Calculated properties

Compound; Symmetry; Theory; Result; experiment
Ba(BrO3)2; Fdd2; r2SCAN meta-GGA; computed least direct gap 5.09 eV; -
tetragonal ThSiSe; I4/mmm; r2SCAN meta-GGA; "density 7.92 g/cm³; energy above competing phases -19 meV/atom; cohesive energy 5.73 eV/atom; states at Fermi level 0.13 per eV per atom"; ThSiSe (tetragonal, P4/nmm): density = 7.96 g/cm³ (directly measured density)